Simulation summary

Mn2CoPd [P4/mmm] by LDA => density of states N(E) averaged over approximately E_F ± 0.2 eV 0.612 states/eV per atom, average Fermi velocity 2.835 10⁵ m/s, spin polarization near the Fermi level 48.16 %, maximum local spin moment 3.425 μ_B
monoclinic HfTi2Ni2Si3 [Pm] by rSCAN => density of states N(E) averaged over approximately E_F ± 0.2 eV 0.907 states/eV per atom